DFT results

r2SCAN+rVV10 predicts that Sr3MgCdAs2Se2 (space group P2/m) has a shear modulus of 34 GPa and a Young's modulus of 84 GPa. PBEsol predicts that Hf4CdB6Bi (space group P3m1) has a formation energy of -0.8 eV per atom. r2SCAN+rVV10 gives BaSi7P10 (space group P1) a volume of 20 Å³ per atom. r2SCAN gives sodium digermanate (space group Pbca) a formation energy of -1.9 eV per atom.